Calculated properties

At the rev-vdW-DF2 level, the δ-Ni2Si(100) slab in which one Si atom 3.5 Å below the Ni-terminated surface is replaced by H (b shortest, a intermediate, c longest axis, H at the side of the vacancy, vacancy formation counted) (remark: this method missed its lab check on pure metals; the clean slab may be magnetic) shows a H-for-Si substitution energy vs. ½ H2(g) and bulk Si of 2.06 eV.
According to B3LYP-D4/C-PCM, the third transition state in the aqueous oxidation of the Ge-Si bond of Ge(SiH3)(OH)F-SiH3 (a cluster model of SiGe) by HO2⁻ (3 further explicit waters, etchant at 1 mol/L, multistep oxidation; at this point: Ge-O forms, O-O breaks and H transfer) has a r(Ge–Si_leaving) of 2.896 angstrom, an imaginary frequency magnitude of 267 cm⁻¹, a r(Ge–O, forming) of 2.482 angstrom and an angle between the forming bond and the leaving-group bond of 36 deg.
At the harmonic transition-state theory on optB88-vdW//rev-vdW-DF2 level, the reaction SiClI2* → SiClI* + I* on Si-terminated Mo5Si3(110) (remark: the same calculation in rev-vdW-DF2 missed its lab check on barriers; further bonds break past the saddle) shows a log10 of the rate constant of the forward reaction in s⁻¹ at 200 °C of 11.1, a log10 of the rate constant of the forward reaction in s⁻¹ at 300 °C of 11.4, a log10 of the rate constant of the forward reaction in s⁻¹ at 400 °C of 11.6 and a base-10 logarithm of the per-site reverse rate constant in s⁻¹ at 300 °C and unit coverages of 2.3.
At the HISS level, an O vacancy with added H near the interface of amorphous Al2O3 on bixbyite In2O3(001) (0.0 Å into the amorphous Al2O3 from interface 2) (remark: one site in one model; a nearby site is lower; a lower state of another sort isn't counted; the passivant doesn't stay bonded at the defect; its depth differs with its charge; not checked against measurements) shows a binding energy Eb referenced to an isolated H atom, positive for a bound state, with the defect charge unchanged at +1 of 3.66 eV.
According to PBEsol on r2SCAN geometries, Co replacing Al (Co_Al) in Ni2Al3 (No. 164) (lowest of the nonequivalent sites, elemental-reference or zero-vacancy-energy bounds for the rich limits, equilibrium with other compounds disregarded) (remark: not checked against measurements) has a solution energy of Co under Ni-rich conditions, relative to bulk Co of 1.14 eV and a solution energy of Co under Al-rich conditions, relative to bulk Co of 2.17 eV.
At the LAK on r2SCAN geometries level, an O atom (bonded to 2 Ga and 2 Zn; 3.39 Å from the defect) at an O vacancy (charge 0; the missing O was bonded to 2 Ga and 1 Zn; nearest metals Ga at 1.6 Å, Ga at 1.9 Å, Zn at 2.6 Å, Ga at 3.0 Å and Ga at 3.1 Å) in a-InGaZnO (In:Ga:Zn = 1:2:1) (remark: such values missed their lab check; a learned potential made the glass) shows a ¹⁷O QCC (C_Q) of -3.59 MHz.
At the PBEsol on r2SCAN+rVV10 geometries level, a ferroelectric o-phase (Pca21) Hf0.5Zr0.5O2 (001) layer between two grounded Nb (110) contacts (single-domain ordered-alloy slab with 8 cation planes, bcc niobium strained to fit it, atomically abrupt interfaces, polarization measured from the cubic fluorite structure) (remark: the same calculation in r2SCAN+rVV10 missed its lab check; includes any change in the interface's bonding) shows a change in electron Schottky barrier height on polarization reversal (P away from minus toward the electrode) of 0.02 eV.
At the hybrid DFT (HSE06) level, vanadium (V, which isn't a vacancy) on Ga's site in zinc-blende GaAs (F-43m) (in its lowest form at each charge) shows a lowest principal value of the elastic dipole tensor for q = -1, EF = E_VBM (positive = expansive) of 0.8 eV, an intermediate principal double-force moment of the defect (elastic dipole, positive = expansive), charge -1, Fermi level at the top of the valence band of 0.8 eV and a highest principal component of the elastic dipole tensor, P_max (charge state -1, Fermi level at the valence band maximum, positive for expansion of the host) of 4.7 eV.
At the optB88-vdW//rev-vdW-DF2 level, the reaction Si2Cl6* → SiCl2SiCl3* + Cl* on Si-terminated PtSi(011) (axes b < a < c) precovered with 3.8 CH2CHCH2 per nm² (surface cell area 1.58 nm²) (remark: the same calculation in rev-vdW-DF2 missed its lab check on clean surfaces' barriers; the barrier may be too high, as the path starts above the reactants' lowest state; the barrier may be too low, as DFT didn't follow the whole path) shows an Ea from the adsorbed reactant of 1.10 eV and an apparent activation energy relative to the gas-phase reactant of 0.24 eV.
At the PBEsol on HSE06 geometries level, Cr replacing Ti (Cr_Ti) in rutile titanium dioxide (No. 136) (charge 0, spin 1, about C2 symmetry, nucleus: Ti with 6 O at 1.92 to 2.05 Å, 3.52 Å from the atom with the most spin, mean of 4 alike) shows a spin density integrated over the atom's Voronoi cell of 0.017 electrons.
At the HSE06 on r2SCAN+rVV10 geometries level, Pca2₁ HfO2 with Y on 6.25% and W on 3.12% of the cation sites (σ = 0, one Hf29Y2WO64 SQS supercell, coherent polarization reversal with polar/spacer layer exchange) (remark: another path to the same state is lower) shows a calculated Eg (at the transition state) of 4.43 eV.
At the PBE0-D3(BJ) on r2SCAN+rVV10 geometries level, the reaction S-S + HBr → S-Br + H-S of one molecule with one S-S bond in non-crystalline GeS2 (representative site, S–S bond 2.06 Å, attacked S bound to 1 S and 1 Ge, leaving S bound to 1 S and 1 Ge at 94° to the bond) (remark: not checked against measurements; a learned potential made the glass) shows an energy of the molecular precursor state relative to the gas-phase molecule plus the empty glass of -0.44 eV.
At the r2SCAN-D4//ωB97X-D3(BJ) level, the gas-phase protolysis BCl3 + HBr → BBrCl2 + HCl shows a ΔH_rxn at 298 K of 12.0 kJ mol⁻¹.
At the DFT (r2SCAN) level, the C-N pair (interstitial C and interstitial N) in Ru (P63/mmc) (96-site supercell, 2.57 Å apart, sharing 3 host neighbours, C beside 6 Ru, N beside 6 Ru) (remark: not checked against measurements) shows a binding energy (positive for attraction) of -0.381 eV.
At the DLPNO-CCSD(T)/CBS//B3LYP-D4 plus ωB97M-V/SMD solvation level, the aqueous reaction HOOCCOOH + Zr(OH)3(OZr(OH)3) → Zr(OH)3(OC(O)(C(O)(OH))) + Zr(OH)4 (undissociated molecules at 1 mol/L in pure water, no explicit solvent) (remark: checked against only a few measurements) shows a Gibbs free energy of reaction at 25 °C of 3.9 kJ mol⁻¹.
At the LAK on r2SCAN geometries level, an In atom (neighbours O at 2.15, 2.18, 2.20 and 2.21 Å; H at 1.74 Å; nearest metal Zn at 3.00 Å; 1.74 Å from the defect) at an O vacancy holding two H (charge 0; as two H on metals; the missing O was bonded to 4 In; nearest metals In at 2.2 Å, In at 2.3 Å, In at 2.4 Å, In at 2.8 Å and Zn at 3.0 Å) in a-InGaZnO (In:Ga:Zn = 2:1:3) (remark: such values missed their lab check, which had only other elements; a learned potential made the glass) shows a ¹¹⁵In quadrupole coupling C_Q (eQV_zz/h) of -283 MHz and an asymmetry parameter of the nuclear quadrupole interaction of 0.81.
According to r2SCAN+rVV10//rev-vdW-DF2, the reaction CoCp(CO)2* → Co(cyclo[CCHCHCHCH])(CO)2* + H* on Si-terminated CoSi2(111) precovered with 5.4 CH3 per nm² (surface cell area 1.49 nm²) (remark: the same calculation in rev-vdW-DF2 missed its lab check on clean surfaces' barriers; the surface itself rearranges; it binds differently on the clean surface) has a change in transition-state energy from the clean surface, with both energies relative to the gas of 0.78 eV.
According to HSE06 ΔSCF on r2SCAN+rVV10 geometries, a surface Hf atom (bonded to 4 O, and to 2 O of the adsorbate; 0.8 Å below the adsorbate-free surface's top heavy atom) beside reacted H2O2 (split into HO2 (on Hf) and H (on O)) on bare monoclinic HfO2(001) (coverage 0.95 per nm²) (remark: its lab check passed, but had no case like this; the surface is metastable, as it has a lower form; other products may be lower; less sure for a transition metal in a compound) has a ΔEB(Hf 4f7/2) relative to the substrate line of -0.11 eV.
According to DFT (r2SCAN), an O atom (bonded to 4 In; 3.58 Å from the defect) at an O vacancy (charge +2; the missing O was bonded to 3 In; nearest metals In at 1.9 Å, In at 2.0 Å, In at 2.2 Å, In at 3.7 Å and In at 3.9 Å) in a-InZnO (In:Zn = 5:1) (remark: such values missed their lab check; a learned potential made the glass) has a ¹⁷O QCC (C_Q) of -2.23 MHz and an asymmetry parameter of the nuclear quadrupole interaction of 0.75.
According to r2SCAN+rVV10, the band of the O-C stretch of CH bonded to two C and O (mixed with the C-C stretch of CH3 bonded to C; one mode per cell) at the reacting site after the step O-AlMe(OiPr)* + H2O → O-Al(OH)(OiPr)* + CH4 (earlier: AlMe2(OiPr) monomer binds at O-H and loses Me as CH4) on amorphous InGaZnO4 with 6.9 OH per nm² (1.2 nm² cell) (remark: such values missed their lab check in r2SCAN+rVV10; one small patch, and a learned potential made the glass; the product may have lower forms) has a wave number (harmonic) of 954 cm⁻¹.
According to RPBE, a single Pt adatom at a B step (with a triangular microfacet) of Au(111) (remark: the adatom is metastable, as it's lower once it enters or rearranges the surface) has an adsorption energy difference between the foot of the step and the terrace (step minus terrace, negative if the step is favored) of -0.754 eV.
At the DFT-LDA level, ZnO (wurtzite), Y content 12.5% of cation sites, compensating cation vacancies 6.25% of cation sites (0 GPa, Zn39Y6O48 quasirandom supercell, single configuration) (remark: not checked against measurements) shows an a-axis length of 3.210 angstrom and a unit-cell parameter c of 5.175 angstrom.
According to DFT (r2SCAN), heavily cadmium-doped 3C-SiC (F-43m) with 1.56% silicon-site substitution (7.6×10²⁰ cm⁻³) (neutral dopants in a periodic supercell, undoped r2SCAN lattice parameters, without SOC) (remark: not checked against measurements) has a calculated host Eg without dopants of 1.720 eV.
At the HISS + transition-state theory with r2SCAN prefactors level, interstitial F in amorphous In-Ga-Zn oxide (In:Ga:Zn = 3:1:1) (mean over sites) (remark: a learned potential made the glass; not checked against measurements; a lower hop is often missed; one hop doesn't show how mobile it is) shows a log10 of the F hopping rate in s⁻¹ over the lowest barrier, charge state -1, at 100 °C of 0.1, a log10 of the F hopping rate in s⁻¹ over the lowest barrier, charge state -1, at 250 °C of 3.8 and a log10 of the F hopping rate in s⁻¹ over the lowest barrier, charge state -1, at 400 °C of 5.8.
According to HSE06 + transition-state theory with r2SCAN prefactors, interstitial H in amorphous In-Ga-Zn oxide (In:Ga:Zn = 1:4:1) (mean over samples) (remark: a learned potential made the glass; the activation energy is too high, to judge by measurements) has a defect diffusivity at 100 °C in charge state +1, as log10(D in cm²/s) of -19.7.
At the r2SCAN with HSE06 band edges level, Ni on Zn's site in Zn2SnO4 (P4122) (on the 4a site with 6 O neighbours at a mean 2.13 Å) (remark: a further charge may be stable; this method missed its lab check) shows a maximum stable charge state of 2 e and a minimum stable charge state of 0.00 e.
According to r2SCAN on HSE06 geometries, B on Mg's site next to Sc on Mg's site in MgO (Fm-3m) (charge -1, spin 1/2, about Cs symmetry, nucleus: O with 5 Mg at 1.98 to 2.06 Å, 3.23 Å from the atom with the most spin) has a ¹⁷O NQCC of 1.50 MHz and a spin density integrated over the atom's Voronoi cell of 0.020 electrons.
According to transition-state theory with Eckart tunneling on ωB97M-V//ωB97X-D3(BJ), the gas-phase abstraction MoH2(EtCp)2 + CH3 → MoH2(cyclo[C(CH2CH2)CHCHCHCH])(EtCp) + CH4 (remark: not checked against measurements) has a log10 of the high-pressure-limit rate constant (cm³ molecule⁻¹ s⁻¹) at 100 °C of -20.5, a log10 of the high-pressure-limit rate constant (cm³ molecule⁻¹ s⁻¹) at 200 °C of -19.2, a log10 of the high-pressure-limit rate constant (cm³ molecule⁻¹ s⁻¹) at 300 °C of -18.3 and a log10 of the high-pressure-limit rate constant (cm³ molecule⁻¹ s⁻¹) at 400 °C of -17.5.
At the r2SCAN+rVV10//rev-vdW-DF2 level, CCHCHCHCC(ads) on N-precovered Ir(111) with an N areal density of 3.9 × 10^14 cm⁻² (surface cell area 1.03 nm²) (remark: the same calculation in rev-vdW-DF2 missed its lab check on clean surfaces) shows an E_f (vs. CH4(g), H2(g)) of 7.94 eV and a ΔΔE_ads vs. clean surface (positive = weaker binding) of 1.01 eV.
According to PBEsol on r2SCAN geometries, Zr diffusion by exchange with a vacancy in diniobium nitride (No. 162) (Nb sublattice, paired with V_Nb, rich limits at the elemental references or the onset of spontaneous vacancy formation, other compounds not considered) (remark: the same calculation in r2SCAN missed its lab check; diffusion in real samples may be far faster) has an Ea for diffusion, equilibrium cv, Nb-rich of 6.35 eV and an Ea for diffusion, equilibrium cv, N-rich of 4.75 eV.
At the DFT (PBEsol) level, the band of the antisymmetric N-H stretch of hydrogen-bonded NH2 bonded to Si (4 modes per cell) at the reacting site before the step N-H* + Hf(NMe2)4 → N-Hf(NMe2)3* + HNMe2 on β-Si3N4(10-10) with 4.5 NH2/nm² and 4.5 NH/nm² (cell area 1.3 nm²) shows a bond length averaged over the stretching bonds of 1.027 angstrom.
At the r2SCAN on r2SCAN+rVV10 geometries level, a surface Cu atom (bonded to 9 Cu, and to Al of the adsorbate; level with the adsorbate-free surface's top heavy atom; Cu-Cu 2.48 to 2.53 Å, Cu-adsorbate Al 2.52 Å; one of 2 alike) beside the adsorbed product of the step AlMe3 → AlMe2* + Me* on clean Cu(111) (adsorbed at an areal density of 1.14/nm²) (remark: the product may have lower forms) shows an atoms-in-molecules (AIM) charge on Cu in the ground state of -0.33 e, a final-state partial charge on Cu from Bader analysis, including the charge of the core hole of 0.17 e and a difference between the highest and lowest initial-state Cu 2p3/2 shifts of like atoms of 0.06 eV.